Simulation summary

[r2SCAN] RuPtGa2 in Fm-3m: near-Fermi-level density of states (DOS, window half-width ≈ 0.2 eV) = 0.377 states/eV per atom, direction-averaged Drude plasma frequency = 5.100 eV, (ρλ)_avg over directions = 15.16 10⁻¹⁶ Ω m²
[PET-OMAD-S (machine-learned potential)] NaGaGeO₄ in I4̄, #82: stiffness matrix element C44 = 29.04 GPa, Voigt-Reuss-Hill Poisson ratio ν_VRH = 0.304, speed of sound (longitudinal, polycrystalline) = 4.412 km s⁻¹, isotropic aggregate V_S = 2.339 km s⁻¹, elastic Debye temperature θ_D = 320.3 K